DFT results

- Li₂Si₂O₃Se₂ in P2, No. 3: r²SCAN volume 18.7 Å³ per atom
- Mn2Ga3 in P4/m: r²SCAN shear elastic modulus 58 GPa, Young's modulus 144 GPa
- Mg3VO4 in Cmmm: r2SCAN+U magnetization M 0.00 Bohr magnetons per atom
- Ta₃Ru₁₂Ga₁₀Ge in Amm2, No. 38: r²SCAN volume 14.1 Å³ per atom